{"formula": "clean monoclinic HfO2(-111) surface", "case": "one impact of a neutral 50 eV Ar atom, incident at 30° from the normal, on a line that passes 1.97 Å from O 1.0 Å below the top and 0.48 Å from Hf 1.5 Å below the top, slab at 0 K", "xc": "r2SCAN molecular dynamics", "remark": "not checked against measurements; one trajectory, not a mean", "kinetic energy of the reflected Ar [eV]": 26.91, "share of its energy that the reflected Ar keeps [%]": 53.8, "exit angle of the reflected Ar (from the normal) [degrees]": 31, "scattering angle of the reflected Ar (from its incident direction) [degrees]": 119}
{"formula": "reconstructed OH-terminated a-SiO2 surface", "case": "one impact of a neutral 25 eV Ar atom, incident along the normal, on a line that passes 1.06 Å from O 2.2 Å below the top and 1.50 Å from Si 2.4 Å below the top, slab at 0 K", "xc": "r2SCAN molecular dynamics", "remark": "not checked against measurements; the total energy wasn't well conserved; one trajectory, not a mean; a learned potential made the glass", "kinetic energy of the reflected Ar [eV]": 2.89, "share of its energy that the reflected Ar keeps [%]": 11.6}